Q: What does evGW@r2SCAN give for Ag2HgGeTeS3 (space group P1)?
A: The calculated band gap is 1.29 eV.

Task: estimate the r2SCAN result for the Oᵢ⁰ defect in La₄SbP₂Se (space group #10) (32-atom cell).
Answer: D(E) averaged from about 0.4 eV below to about 0.4 eV above EF 0.207 states/eV per atom